At the r²SCAN+rVV10 level, Ag2SiS3(10-1)/trigonal La2O3(0001) shows a work of separation of 0.690 J m-2, a closest atomic contact across the interface of 1.65 Å and an interface dipole Δ of 1.14 eV.